crystal & system & method & remark & ¹⁷O C_Q [MHz] \\
\hline
reduced-density amorphous InGaZnO$_{4}$ (ρ = 4.75 g cm⁻³) & O atom (bonded to 2 In and 1 Zn; 3.85 Å from the defect) at interstitial H (charge -1; as H on metal; nearest metals In at 1.8 Å, Ga at 2.7 Å, Zn at 2.8 Å, Ga at 3.1 Å and In at 3.3 Å) & HSE06 on r2SCAN geometries & such values missed their lab check; a learned potential made the glass; usually not the lowest form at this charge & 5.61 \\